First-principles data

Q: What does transition-state theory on HSE06-D3(BJ)//r²SCAN+rVV10 give for the reaction O-H* + SiMe3Cl → O-SiMe3* + HCl (SiMe3Cl = chlorotrimethylsilane) on amorphous SiO2 with 4.1 OH per nm² (1.45 nm² cell, gas at 10 Pa) (remark: r2SCAN+rVV10 missed its lab check on sticking probabilities; one patch of a glass that a learned potential made; the slab has a lower form)?
A: The Arrhenius activation energy of the reaction from the adsorbed state (250 °C) is 1.53 eV, the log10 of the rate constant of the reaction from the adsorbed state in s⁻¹ (250 °C) is -3.4, the log10 of the reverse rate constant in s⁻¹ (250 °C) is -1.2 and the log10 of the reaction probability per collision (250 °C) is -11.3.

Task: estimate the transition-state theory on rev-vdW-DF2//r²SCAN+rVV10 result for the reaction HfCpCl3 → C5H4Cl3Hf* + H* (by C-H scission; HfCpCl3 = trichloro(cyclopentadienyl)hafnium) on bare ruthenium(0001) (1.01 nm² slab cell, gas phase at 10 Pa) (remark: this method missed its lab check on sticking probabilities; the adsorbed molecule has a nearly broken bond).
Answer: Arrhenius activation energy of the reaction from the adsorbed state (250 °C) 0.99 eV and log10 of the rate constant of the reaction from the adsorbed state in s⁻¹ (250 °C) 3.5

Q: What does transition-state theory on r²SCAN+rVV10 give for the reaction Hf(NEtMe)4 → HfC12H32N4(H)* (in which the surface's O-H bond parts, with what it took from the surface in brackets; Hf(NEtMe)4 = tetrakis(ethylmethylamido)hafnium) at a full inhibitor layer of bis(dimethylamino)dimethylsilane (bound by SiMe2(NMe2)2 + H* → SiC4H12N* + C2H7N; 1.7 per nm²) on a-HfO2 (6.7 OH/nm²) (1.19 nm² slab cell, gas phase at 10 Pa) (remark: not checked against measurements; one patch of a glass that a learned potential made; with estimated vibrations)?
A: The Arrhenius activation energy of the reaction from the adsorbed state (250 °C) is 0.49 eV, the log10 of the prefactor of the reaction from the adsorbed state in s⁻¹ (250 °C) is 11.4, the log10 of the rate constant of the reaction from the adsorbed state in s⁻¹ (250 °C) is 6.7 and the log10 of the forward rate per site in s⁻¹, ignoring the reverse reaction (250 °C) is -0.9.

Task: estimate the transition-state theory on HSE06-D3(BJ)//r²SCAN+rVV10 result for the reaction [C6H6N]* + Ru(EtCp)2 → EtCp* + [C6H6N]Ru(EtCp) (Ru(EtCp)2 = bis(ethylcyclopentadienyl)ruthenium) at a full inhibitor layer of aniline (bound by aniline + OH* → C6H6N* + H2O; 4.5 per nm²) on a-Al2O3 (7.2 OH/nm²) (1.11 nm² slab cell, gas phase at 10 Pa) (remark: not checked against measurements; a surface atom is drawn up, over an unknown barrier; an inhibitor lifts off the surface, over an unknown barrier; from a constrained structure, not a true saddle; one patch of a glass that a learned potential made; the slab has a lower form; with estimated vibrations).
Answer: Arrhenius activation energy of the reaction from the adsorbed state (250 °C) 6.20 eV, log10 of the rate constant of the reaction from the adsorbed state in s⁻¹ (250 °C) -47.8 and log10 of the reaction probability per collision (250 °C) -60.1

Q: What does transition-state theory on optB88-vdW//r²SCAN+rVV10 give for the reaction EtOH → OEt* + H* (by O-H scission, with the H going to the surface's N; EtOH = ethanol) on bare TiN(100) (1.16 nm² cell, gas at 10 Pa) (remark: r2SCAN+rVV10 missed its lab check on sticking probabilities)?
A: The Arrhenius activation energy of the reaction from the adsorbed state (250 °C) is 0.25 eV, the log10 of the rate constant of the reaction from the adsorbed state in s⁻¹ (250 °C) is 10.2, the log10 of the reverse rate constant in s⁻¹ (250 °C) is 10.6 and the log10 of the forward rate per site in s⁻¹, ignoring the reverse reaction (250 °C) is 4.5.

Task: estimate the transition-state theory on rev-vdW-DF2//r²SCAN+rVV10 result for the reaction Ru(dmbd)(CO)3 → Ru(dmbd)(CO)2* + CO (Ru(dmbd)(CO)3 = tricarbonyl(2,3-dimethylbutadiene)ruthenium) on a-Ta2O5 (4.7 OH/nm²) (1.27 nm² slab cell, gas phase at 10 Pa) (remark: this method missed its lab check on sticking probabilities; one patch of a glass that a learned potential made; other bonds change too; the slab has a lower form).
Answer: Arrhenius activation energy of the reaction from the adsorbed state (250 °C) 1.75 eV, log10 of the rate constant of the reaction from the adsorbed state in s⁻¹ (250 °C) -3.4, log10 of the reverse rate constant in s⁻¹ (250 °C) 7.2 and log10 of the reaction probability per collision (250 °C) -13.4

Q: What does transition-state theory on r²SCAN+rVV10 give for the reaction N-H* + PH2(tBu) → N-PH(tBu)* + H2 (PH2(tBu) = (tert-butyl)phosphine) on amorphous Si3N4 with 4.3 NH2 and 4.3 NH per nm² (1.16 nm² cell, gas at 10 Pa) (remark: this method missed its lab check on sticking probabilities; its edge-sharing tetrahedra may be unusually reactive; one patch of a glass that a learned potential made; the slab has a lower form; with estimated vibrations)?
A: The Arrhenius activation energy of the reaction from the adsorbed state (250 °C) is 2.23 eV, the log10 of the prefactor of the reaction from the adsorbed state in s⁻¹ (250 °C) is 10.8, the log10 of the rate constant of the reaction from the adsorbed state in s⁻¹ (250 °C) is -10.7, the log10 of the reverse rate constant in s⁻¹ (250 °C) is -5.5 and the log10 of the reaction probability per collision (250 °C) is -22.8.

Q: What does transition-state theory on r²SCAN+rVV10 give for the reaction TaCl5 → TaCl4* + Cl* at a full inhibitor layer of aniline (bound by aniline → C6H6N* + ½ H2; 2.0 per nm²) on bare tungsten(110) (1.48 nm² slab cell, gas phase at 10 Pa) (remark: not checked against measurements; the inhibitors move aside, over an unknown barrier; with estimated vibrations)?
A: The Arrhenius activation energy of the reaction from the adsorbed state (400 °C) is 0.24 eV, the log10 of the prefactor of the reaction from the adsorbed state in s⁻¹ (400 °C) is 13.2, the log10 of the rate constant of the reaction from the adsorbed state in s⁻¹ (400 °C) is 11.4, the log10 of the reverse rate constant in s⁻¹ (400 °C) is 1.6 and the log10 of the reaction probability per collision (400 °C) is 0.0.

Q: What does transition-state theory on r²SCAN+rVV10 give for the reaction HfCp(NMe2)3 → C11H22HfN3* + H* (by C-H scission; HfCp(NMe2)3 = (cyclopentadienyl)tris(dimethylamido)hafnium) at a full inhibitor layer of trichloro(propyl)silane (bound by Si(nPr)Cl3 → SiC3H7Cl2* + Cl*; 2.0 per nm²), less one molecule per cell, on bare copper(111) (1.48 nm² slab cell, gas phase at 10 Pa) (remark: not checked against measurements; an unconfirmed saddle; the inhibitors move aside, over an unknown barrier; with estimated vibrations)?
A: The Arrhenius activation energy of the reaction from the adsorbed state (250 °C) is 0.59 eV, the log10 of the prefactor of the reaction from the adsorbed state in s⁻¹ (250 °C) is 12.7, the log10 of the rate constant of the reaction from the adsorbed state in s⁻¹ (250 °C) is 7.0, the log10 of the reverse rate constant in s⁻¹ (250 °C) is 11.3 and the log10 of the reaction probability per collision (250 °C) is 0.0.

Task: estimate the transition-state theory on optB88-vdW//r²SCAN+rVV10 result for the reaction MoCl5 → MoCl4* + Cl* at a full inhibitor layer of CF3COOH (bound by CF3COOH → C2OF3* + O* + ½ H2; 3.9 per nm²) on bare Mo(110) (1.54 nm² cell, gas at 10 Pa) (remark: not checked against measurements; from a constrained structure, not a true saddle; the inhibitors move aside, over an unknown barrier; with estimated vibrations).
Answer: Arrhenius activation energy of the reaction from the adsorbed state (400 °C) 0.29 eV, log10 of the rate constant of the reaction from the adsorbed state in s⁻¹ (400 °C) 9.8 and log10 of the forward rate per site in s⁻¹, ignoring the reverse reaction (400 °C) 2.1

Q: What does transition-state theory on optB88-vdW//r²SCAN+rVV10 give for the reaction [C5H7O2]* + Ru(tmm)(CO)3 → [C5H7O2]Ru(tmm)(CO)2* + CO (Ru(tmm)(CO)3 = tricarbonyl(trimethylenemethane)ruthenium) at a full inhibitor layer of acetylacetone (enol) (bound by Hacac → C5H7O2* + H*; 2.6 per nm²) on bare C54-TiSi2(001) (1.57 nm² cell, gas at 10 Pa) (remark: not checked against measurements; a higher saddle may lie on the way; from a constrained structure, not a true saddle; the slab has a lower form; with estimated vibrations)?
A: The Arrhenius activation energy of the reaction from the adsorbed state (250 °C) is 2.69 eV, the log10 of the rate constant of the reaction from the adsorbed state in s⁻¹ (250 °C) is -14.5 and the log10 of the reaction probability per collision (250 °C) is -25.9.

Q: What does transition-state theory on r²SCAN+rVV10 give for the reaction Ru(tmm)(CO)3 → C7H5O3Ru* + H* (by C-H scission; Ru(tmm)(CO)3 = tricarbonyl(trimethylenemethane)ruthenium) on bare iridium(111) (1.02 nm² slab cell, gas phase at 10 Pa) (remark: this method missed its lab check on sticking probabilities; the adsorbed molecule has a nearly broken bond; with estimated vibrations)?
A: The Arrhenius activation energy of the reaction from the adsorbed state (250 °C) is 0.51 eV, the log10 of the prefactor of the reaction from the adsorbed state in s⁻¹ (250 °C) is 13.0 and the log10 of the rate constant of the reaction from the adsorbed state in s⁻¹ (250 °C) is 8.0.

Task: estimate the transition-state theory on ωB97M-V//r²SCAN+rVV10 result for the reaction O-H* + Hf(NMe2)4 → O-Hf(NMe2)3* + HNMe2 (Hf(NMe2)4 = tetrakis(dimethylamido)hafnium) at a full inhibitor layer of trimethoxy(propyl)silane (bound by Si(nPr)(OMe)3 + H* → SiC5H13O2* + CH4O; 2.3 per nm²), less one molecule per cell, on hydroxylated m-ZrO2(-111) surface (4.5 bridging OH/nm²) (1.33 nm² slab cell, gas phase at 10 Pa) (remark: not checked against measurements; with estimated vibrations).
Answer: Arrhenius activation energy of the reaction from the adsorbed state (250 °C) 0.34 eV, log10 of the rate constant of the reaction from the adsorbed state in s⁻¹ (250 °C) 9.8, log10 of the reverse rate constant in s⁻¹ (250 °C) 5.5 and log10 of the reaction probability per collision (250 °C) 0.0

Q: What does transition-state theory on HSE06-D3(BJ)//r²SCAN+rVV10 give for the reaction [C4H12NSi]H* + HfCl4 → [C4H12NSi]HfCl3* + HCl at a full inhibitor layer of bis(dimethylamino)dimethylsilane (bound by SiMe2(NMe2)2 + 2 H* → SiC4H13N* + C2H7N; 2.0 per nm²) on model native oxide of W: a-WO3, 4.1 OH nm⁻² (1.46 nm² slab cell, gas phase at 10 Pa) (remark: not checked against measurements; from a constrained structure, not a true saddle; one patch of a glass that a learned potential made; other bonds change too; the products lie above the transition state; the reference layer relaxed to a lower form; with estimated vibrations)?
A: The Arrhenius activation energy of the reaction from the adsorbed state (250 °C) is 1.08 eV, the log10 of the rate constant of the reaction from the adsorbed state in s⁻¹ (250 °C) is 2.7 and the log10 of the reaction probability per collision (250 °C) is -4.7.

Task: estimate the transition-state theory on r²SCAN+rVV10 result for the reaction Si-H* + HfCp2Cl2 → Si-Cl* + HfH(C5H5)2Cl (HfCp2Cl2 = dichlorobis(cyclopentadienyl)hafnium) on H-terminated Si(100)-(2×1), one H per surface dimer atom (1.18 nm² slab cell, gas phase at 10 Pa) (remark: this method missed its lab check on sticking probabilities).
Answer: Arrhenius activation energy of the reaction from the adsorbed state (250 °C) 1.33 eV, log10 of the prefactor of the reaction from the adsorbed state in s⁻¹ (250 °C) 12.1, log10 of the rate constant of the reaction from the adsorbed state in s⁻¹ (250 °C) -0.7, log10 of the reverse rate constant in s⁻¹ (250 °C) 7.2 and log10 of the reaction probability per collision (250 °C) -13.9

Task: estimate the transition-state theory on optB88-vdW//r²SCAN+rVV10 result for the reaction O-H* + MoCl5 → O-MoCl4* + HCl at a full inhibitor layer of (dimethylamino)trimethylsilane (bound by SiMe3(NMe2) + H* → SiC3H9* + C2H7N; 2.8 per nm²) on Cu2O(100) with 5.6 bridging OH per nm² (a model of copper's native oxide) (1.43 nm² cell, gas at 10 Pa) (remark: not checked against measurements; an unconfirmed saddle; its electronic state is in doubt; the adsorbed precursor is ionized, so this holds only at about one per cell; with estimated vibrations).
Answer: Arrhenius activation energy of the reaction from the adsorbed state (400 °C) 2.28 eV and log10 of the rate constant of the reaction from the adsorbed state in s⁻¹ (400 °C) -4.4

Task: estimate the transition-state theory on HSE06-D3(BJ)//r²SCAN+rVV10 result for the reaction [C2H3O2]* + Hf(NMe2)4 → NMe2* + [C2H3O2]Hf(NMe2)3* (Hf(NMe2)4 = tetrakis(dimethylamido)hafnium) at a full inhibitor layer of acetic acid (bound by AcOH + OH* → C2H3O2* + H2O; 5.7 per nm²) on wurtzite CoO(0001) with 5.7 bridging OH per nm² (a model of cobalt's native oxide) (1.40 nm² cell, gas at 10 Pa) (remark: not checked against measurements; an unconfirmed saddle; with estimated vibrations).
Answer: Arrhenius activation energy of the reaction from the adsorbed state (250 °C) 1.79 eV, log10 of the rate constant of the reaction from the adsorbed state in s⁻¹ (250 °C) -7.3, log10 of the reverse rate constant in s⁻¹ (250 °C) 4.6 and log10 of the forward rate per site in s⁻¹, ignoring the reverse reaction (250 °C) -18.3

Task: estimate the transition-state theory on rev-vdW-DF2//r²SCAN+rVV10 result for the reaction Mo(CO)6 → Mo(CO)5* + CO on a-InGaZnO4 (6.9 OH/nm²) (1.16 nm² slab cell, gas phase at 10 Pa) (remark: this method missed its lab check on sticking probabilities; one patch of a glass that a learned potential made; the slab has a lower form).
Answer: Arrhenius activation energy of the reaction from the adsorbed state (250 °C) 1.16 eV, log10 of the rate constant of the reaction from the adsorbed state in s⁻¹ (250 °C) 1.7, log10 of the reverse rate constant in s⁻¹ (250 °C) 8.1 and log10 of the reaction probability per collision (250 °C) -10.4